DFT results

Cr1 O8 Se2 Tl1 (C2/m)
functional: PBE+U
magnetic moment per atom: 0.25 μB/atom